Formula	Symmetry	System	Theory	Electron affinity [eV]
alpha-Ca(BH₄)₂	Fddd	(111) facet, top layer a half layer of H, then H, from the bulk band edges	r2SCAN meta-GGA	2.45
Mo₃Se₄S₂	P3m1	(0001) facet, top layer Se, then Mo, Se and S, from the bulk band edges	HSE06 hybrid DFT	4.71
Ba₂Yb(BO₃)₂Cl	P2₁/m	(101) facet, top layer Cl, then 2 O, from the bulk band edges	r2SCAN meta-GGA	5.14
MgZn₂O₃	Cc	(101) facet, top layer MgZn₂O₃, then MgZn₂O₃, from the bulk band edges	r2SCAN meta-GGA	3.98